Al2Te3 in Imm2, No. 44
functional: DFT-PBEsol
remark: without LO-TO splitting
highest zone-center phonon frequency: 347 cm⁻¹

MnNi5 in Cmmm, on the lattice of TaNi5
functional: DFT-PBEsol
remark: without LO-TO splitting
highest zone-center phonon frequency: 254 cm⁻¹

Hg2ZnSTe2 in Cm
functional: DFT-r2SCAN
remark: without LO-TO splitting
highest zone-center phonon frequency: 291 cm⁻¹

NaTaF6 in P4_2/mcm, No. 132
functional: SevenNet-0 (machine-learned potential)
remark: without LO-TO splitting
highest zone-center phonon frequency: 653 cm⁻¹